DFT results

Formula & Space group & Case & Functional & Work function [eV] \\
\hline
ZrRuIn(001) surface & Cmcm, No. 63 & 11.0 Å slab & r2SCAN & 4.0 \\
Pd3In2As & Cmc21 & (100) surface, 11.6 Å film & r2SCAN & 4.3 \\
ordered BaSn$_{0.5}$Ge$_{0.5}$(010) surface & Amm2, No. 38 & 7.7 Å slab & r2SCAN & 3.2 \\
Sr$_{2}$Ni$_{3}$ & - & thin film exposing the (100) face, approximately 8 Å thick, with Ca on the outermost Sr sites & PBEsol & 3.2 \\
SrRhAs(001) surface & P2$_{1}$3, No. 198 & 13.0 Å slab & HSE06 & 3.4 \\
CaPd2In7 & I4/mmm & (100) surface, 4.6 Å film & r2SCAN & 3.9 \\
BaScAu(100) surface & P4/nmm, No. 129 & 7.2 Å slab & PBEsol & 2.7 \\
TiPd2In & P63/mmc & (10-10) surface, 3.8 Å film & optPBE-vdW & 4.6 \\